Computed values

## arsenopyrite-type AsFeTe, at T = 600 K
r2SCAN meta-GGA results
κL along a in a single 100 nm grain: 5.3 W/m-K
b-axis lattice thermal conductivity of a single 100 nm grain: 5.9 W/m-K
grain-interior phonon thermal conductivity parallel to c at 100 nm grain size: 6.0 W/m-K

## CaCu3Fe2Sb2O12 (space group Pn-3)
r2SCAN+U results
computed minimum direct band gap: 1.89 eV
computed band-gap energy (incl. SOC): 1.75 eV

## BiF5Ge (space group P1)
r2SCAN meta-GGA results
remark: signs depend on the cell's orientation
piezoelectric polarisation per unit strain, e21: 0.20 C/m²
piezoelectric polarisation per unit strain, e22: 0.09 C/m²
piezoelectric polarisation per unit strain, e23: 0.07 C/m²
piezoelectric polarisation per unit strain, e24: 0.07 C/m²
piezoelectric polarisation per unit strain, e25: -0.23 C/m²
piezoelectric polarisation per unit strain, e26: -0.97 C/m²

## double perovskite La2NaO6Ta, positive charge carriers (holes)
HSE06 + SOC results
Seebeck coefficient (1e+18 cm⁻³ doping, 900 K): 839 uV/K
Seebeck coefficient (1e+19 cm⁻³ doping, 900 K): 640 uV/K
Seebeck coefficient (1e+20 cm⁻³ doping, 900 K): 442 uV/K
Seebeck coefficient (1e+21 cm⁻³ doping, 900 K): 243 uV/K